amorphous Ga-Zn mixed oxide with a molar Ga-to-Zn ratio of 2:1, O atom (neighbours Ga at 1.81 Å (which has 4 O), Ga at 1.85 Å (4 O), Ga at 2.17 Å (4 O); 2.59 Å from the defect) at an O vacancy holding one H (charge -1; as H on metal; the missing O was bonded to 3 Ga; nearest metals Ga at 1.4 Å, Ga at 1.6 Å, Ga at 2.2 Å, Ga at 3.4 Å and Zn at 3.4 Å) by r2SCAN (remark: not checked against measurements; a learned potential made the glass; metals trap two of the electrons, and in HSE06 such forms are almost never as stable as charge +1; without the cell's charged background, about 0.2 eV higher per unit of positive charge; with the core hole its sign may differ) => initial-state O 1s core-level binding energy shift relative to the O average in the defect-free film -0.17 eV, change in the atom's initial-state O 1s binding energy on introducing the defect -1.10 eV
amorphous In-Ga mixed oxide with a molar In-to-Ga ratio of 1:1, O atom (bonded to 3 In and 1 Ga; 3.60 Å from the defect) at an O vacancy (charge 0; the missing O was bonded to 3 In; nearest metals In at 1.7 Å, In at 1.9 Å, In at 2.6 Å, Ga at 3.4 Å and Ga at 3.5 Å) by HSE06 on r²SCAN geometries (remark: such values missed their lab check; a learned potential made the glass) => ¹⁷O NMR quadrupolar coupling parameter C_Q 2.08 MHz
α-quartz SiO2 in P3221, C on O's site next to N on O's site, charge 0, spin 1/2, about C1 symmetry, nucleus: C with 1 N at 1.45 Å and 2 Si at 1.86 to 1.87 Å, part of the defect and with the most spin by r²SCAN on HSE06 geometries (remark: in a test radical the isotropic part was over 25% off the all-electron value) => ¹³C isotropic hyperfine parameter a_iso 119 MHz, dipolar ¹³C hyperfine coupling constant T (A∥ = a_iso + 2T) 64.4 MHz
V_N near the Si3N4/GaN interface on the polar faces of GaN, 4.0 Å into the amorphous Si3N4 from interface 2, the N face, (000-1), of GaN against Si3N4, at a site bonded to 3 Si by HSE06 (remark: one site in one model; not converged with the cell's size; this method missed its lab check) => defect transition level (+3/+1) above EV of GaN 1.81 eV, distance below the GaN CBM of the Fermi level at which charge states +3 and +1 have equal formation energy 1.40 eV, +3/+1 trap level above the valence band edge of amorphous Si3N4 1.42 eV, EC − Et (+3/+1, a-Si3N4) 3.03 eV
the aqueous cleavage of the Hf-O bond of Hf(OH)3-OHf(OH)3 (a cluster model of HfO2) by acid hydrolysis with H3O⁺, 3 further explicit waters, etchant at 1 mol/L, hydrolysis by r²SCAN-D4/SMD//B3LYP-D4 (remark: this method missed its lab check; includes the metal's uptake of water; the metal may hold too few waters; forms with a further bridge, which can be much lower, were left out) => G(reactant complex) − G(separated reactants) at 25 °C -124.1 kJ/mol, free energy change from the separate reactants to the Hf-O bond-breaking transition state at 25 °C -62.9 kJ/mol, ΔGPC relative to isolated reactants (T = 25 °C) -82.0 kJ/mol
initially bare anatase TiO2(101), after replacing 7.8 O per nm² by S, reaction O(surface) + H2S(g) → S(surface) + H2O(g), 1.16 nm² cell by HSE06//r²SCAN+rVV10 (remark: not checked against measurements) => avg. reaction energy, zero to current coverage 0.54 eV, interval-averaged reaction energy (coverage from 5.2/nm² to the current coverage) 1.11 eV
extra Zn atom in amorphous fluorosilicate glass (SiOF) with 7% F, charge +2, mean over cells' lowest sites by r2SCAN (remark: the glass is a bond-switching model) => Bader charge of Zn 1.44 e, spin moment of the whole cell (N↑ − N↓) 0 Bohr magnetons
gas-phase ion-pair formation e⁻ + SbHMe → SbH⁻ + CH3⁺ + e⁻ by CCSD(T)//ωB97X-D3(BJ) (remark: not checked against measurements) => 0 K thermochemical threshold energy 10.72 eV
β-Si3N4 in P63/m, P on Si's site, net spin 0 μB at charge -1 and 1 μB at charge -2 by HSE06 (remark: it has rearranged away from the named sites; one charge is never the lowest (negative U); such values missed their lab check) => Franck–Condon shift dFC in charge state -1, from the geometry of charge state -2 2.10 eV, Huang–Rhys factor in charge state -1, starting from the geometry of charge state -2 29, effective vibrational energy ħΩ of the charge -1 state along the -1/-2 configuration coordinate 69 meV, effective vibrational energy ħΩ of the charge -2 state along the -1/-2 configuration coordinate 37 meV, free-to-bound emission linewidth at 0 K (hole capture in charge state -2) 0.66 eV
IGZO in P2/m, monoclinic, gallium vacancy, with its cations ordered, in its lowest form at each charge by r2SCAN (remark: not checked against measurements) => minimum eigenvalue of the elastic dipole tensor P(q = -3), electron chemical potential at the VBM (positive for a defect that expands the host) -4.4 eV, elastic dipole tensor, middle principal component, q = -3, EF at VBM, positive if the defect expands the lattice 7.5 eV, elastic dipole tensor, max. principal value (q = -3, EF at VBM, > 0 for expansion) 13.0 eV
an extra Sb atom in amorphous Si2N2O, charge +3, mean over cells' lowest sites by r2SCAN (remark: a learned potential made the glass; the guest binds to a flaw of the glass in some cells) => Bader charge of Sb 1.87 e, spin moment of the whole cell (N↑ − N↓) 0 Bohr magnetons
one Sn adatom on unsupported graphene with a divacancy whose 4 edge carbons are replaced in alternation by N and O by HSE06+rVV10 on r²SCAN+rVV10 geometries (remark: not checked against measurements) => out-of-plane migration barrier through the layer from the landing site 2.21 eV
tetragonal polymorph of Hf0.5Zr0.5O2 (P42/nmc) with cerium replacing 12.5% of the host cations, clamped to the polar phase's (001) plane at 0% biaxial strain, in its own lowest orientation, one quasi-random Hf14Zr14Ce4O64 cell by r²SCAN+rVV10 => volume per cation 34.39 Å^3, σ∥ (mean in-plane stress, tensile positive) 1.3 GPa
dissociation of [NiCl(H2O)5]⁺ into [NiCl(OH)(H2O)4] and H⁺ in aqueous solution by ωB97M-V/SMD//B3LYP-D4 with 12 explicit outer waters (remark: this method missed its lab check; the method's mean absolute error on like measurements is 1.6 log units) => dissociation constant (pKa, 25 °C) 8.5, standard reaction Gibbs energy at 25 °C 48.3 kJ/mol
hydrogenated amorphous silicon-carbon alloy (a-SiC:H) with 42 at.% H (model composition Si40C44H60), reaction Si-CH3 + H2O → Si-OH + CH4 of one molecule with one Si-CH3 bond, at one 1.88 Å bond picked as typical, with the attacked Si bonded to 4 C, and the leaving C to 3 H and 1 Si at angles of 106°, 108° and 120° to the bond, in the product by r²SCAN+rVV10 (remark: the glass is a bond-switching model) => distance between the attacked Si and the O of the molecule 1.67 Å
otherwise H-covered Si(110), band of the bend of SiH bonded to Ge and two Si (2 modes per cell) at the reacting site after the step GeH3* → GeH* + H2(g) (at two bonded surface atoms (Ge-GeH3 and Ge-H)), 1.3 nm² cell by PBEsol (remark: not checked against measurements; the product may have lower forms; rough, from few k-points) => integrated IR absorption intensity per cell, summed over both in-plane polarisations 520 km/mol
the aqueous conversion of [La(HO2)2(H2O)5]⁺ (distorted tricapped trigonal prismatic, singlet, ligand bound by 2 O and 2 OH, protonated at coordinated O ×2) to [La(HO2)2(H2O)4]⁺ (dodecahedral, singlet, ligand bound by 2 O and 2 OH, protonated at coordinated O ×2), balanced by liquid water; ligand, in any protonation state: peroxide by ωB97M-V/SMD//B3LYP-D4 with no outer waters (remark: not checked against measurements) => standard Gibbs free energy change at 25 °C -5.4 kJ/mol
2H-MoS2 (P63/mmc) with a substitutional P_S density of 7.7×10²⁰ cm⁻³ (2.08% of the S sublattice), bulk layered crystal, periodic array of neutral dopants, at the undoped r2SCAN+rVV10 lattice, no spin-orbit coupling by LAK on r²SCAN+rVV10 geometries (remark: not checked against measurements) => E_VBM − EF (pristine host, rigid bands, equal hole concentration) 0.386 eV, N(EF) of the undoped host with rigid bands at the same hole concentration 3.3e+21 per eV per cm³
the first transition state in the aqueous cleavage of the Si-O bond of Si(OH)2F-OSi(OH)3 (a cluster model of SiO2) by H3PO4, 3 further explicit waters, etchant at 1 mol/L, associative path; at this point: Si-O forms by ωB97M-V/SMD//B3LYP-D4 => Wiberg bond order (WBO) of the silicon–oxygen bond to the leaving group 0.74, central Si atomic charge (IAO) 1.97 e, IAO charge on the leaving O -1.02 e, Si-O Wiberg bond order (forming bond) 0.20
bulk GaF3 in R-3c, etch reaction GaF3(s) + 3 HI(g) → GaI3(g) + 3 HF(g) by HSE06-D3(BJ)//r²SCAN+rVV10 (remark: only r2SCAN+rVV10 has a lab check's verdict) => overall reaction energy per atom removed 0.48 eV
barium monogermanide in Cmcm, orthorhombic, r2SCAN structure, axes c < a < b by PBEsol + Boltzmann transport with a constant mean free path (remark: the same calculation in r2SCAN missed its lab check; the mean Hall coefficient's sign depends on the scattering that is assumed; so anisotropic that a polycrystal's value can lie far from the mean) => ordinary RH at 295 K (H ∥ a, low-field limit, negative if electron-like) -29.8 ×10⁻¹⁰ m³/C, weak-field ordinary Hall coefficient at 295 K with the magnetic field along the b axis 4.60 ×10⁻¹⁰ m³/C, 295 K low-field ordinary Hall coefficient (B along c, electrons negative, holes positive) -28.6 ×10⁻¹⁰ m³/C, ordinary ⟨RH⟩ (295 K, B → 0, orientation average) -18.0 ×10⁻¹⁰ m³/C
gaseous TaCp(CO)4 by ωB97M-V//PBE0-D3(BJ) => ground-state multiplicity 1
Hf(NH2)(HI)I3 on Hf/N-terminated HfN(100) by r²SCAN+rVV10//rev-vdW-DF2 (remark: the same calculation in rev-vdW-DF2 missed its lab check; the program warned about an electronic state) => formation energy ΔEf with respect to solid hafnium and gaseous HI, NH3 and H2 -10.48 eV
gas-phase EI fragmentation pathway Te(NH2)2 + e⁻ → [Te(NH2)]⁺ + NH2 + 2e⁻ by PBE0-D3(BJ)//ωB97X-D3(BJ) (remark: not checked against measurements; a ground state's spin is unsure) => 0 K thermochemical threshold energy 10.36 eV
amorphous In-Zn mixed oxide with a molar In-to-Zn ratio of 1:3, In atom (bonded to 6 O; 3.81 Å from the defect) at an O vacancy (charge +2; the missing O was bonded to 2 In and 2 Zn; nearest metals Zn at 1.8 Å, Zn at 2.4 Å, In at 2.6 Å, Zn at 2.6 Å and In at 2.7 Å) by r2SCAN (remark: not checked against measurements; a learned potential made the glass; without the cell's charged background, about 0.2 eV higher per unit of positive charge; with the core hole its sign may differ) => initial-state In 1s core-level binding energy shift relative to the In average in the defect-free film -0.22 eV, change in the atom's initial-state In 1s binding energy on introducing the defect 0.03 eV
bare Ru(0001) slab, reaction Hf(NMe2)4 → C8H23HfN4* + H* (by C-H scission; Hf(NMe2)4 = tetrakis(dimethylamido)hafnium) at a full inhibitor layer of butanal (bound by butanal → C4H7O* + ½ H2; 3.8 per nm²), 1.57 nm² cell, gas at 10 Pa by transition-state theory on rev-vdW-DF2//r²SCAN+rVV10 (remark: not checked against measurements; a product has no bond to the surface, and might desorb; assumes that the H is carried off; with estimated vibrations) => log10(r_net / s⁻¹) per site at 150 °C, competing reactions neglected -13.8, log10(r_net / s⁻¹) per site at 250 °C, competing reactions neglected -12.5, log10(r_net / s⁻¹) per site at 350 °C, competing reactions neglected -11.5
gas-phase dissociative electron attachment e⁻ + GaMe2(SH) → GaMe(SH) + CH3⁻ by PBE0-D3(BJ)//ωB97X-D3(BJ) (remark: not checked against measurements) => 0 K thermochemical threshold energy 3.16 eV
transition state of the second step of aqueous silicon–nitrogen bond cleavage by HF2⁻ in the silicon nitride model compound Si(NH2)2(OH)–NHSiH3, 3 further explicit waters, etchant at 1 mol/L, associative path; at this point: H transfer by B3LYP-D4/C-PCM => Si–N distance to the leaving group 1.905 Å, unsigned wavenumber of the imaginary mode 699 cm-1
molybdenite (molybdenum disulfide) in P63/mmc, hexagonal, zirconium incorporated on the molybdenum sublattice by HSE06 => most positive thermodynamically stable charge state 0.00 e, lowest stable charge state q -2 e
erbium-doped wurtzite GaN (41.7% of cation sites), stress-free, one quasi-random Ga28Er20N48 cell, uniform polarization reversal through the layered hexagonal structure by HSE06 on r²SCAN+rVV10 geometries (remark: 4f levels left out) => theoretical Eg (at the transition state) 2.2 eV
reaction RhO(EtCp)* → Rh(EtCp)* + O* on Rh(111) by r²SCAN+rVV10//rev-vdW-DF2 (remark: this method puts whole depositions too far uphill; the slab's lower magnetic state isn't used) => ΔE_rxn (species adsorbed separately) -0.28 eV
amorphous In-Ga-Zn oxide (In:Ga:Zn = 5:1:3), In atom (neighbours O at 2.00, 2.11, 2.13, 2.22 and 2.46 Å; nearest metal Ga at 2.89 Å; 2.68 Å from the defect) at an O vacancy (charge +2; the missing O was bonded to 2 In and 1 Zn; nearest metals Zn at 2.2 Å, In at 2.3 Å, In at 2.7 Å, Zn at 3.2 Å and In at 3.3 Å) by r²SCAN ΔSCF (remark: not checked against measurements; a learned potential made the glass; without the cell's charged background, about 0.2 eV higher per unit of positive charge) => In 3d core-level binding energy shift relative to the In average in the defect-free film 1.05 eV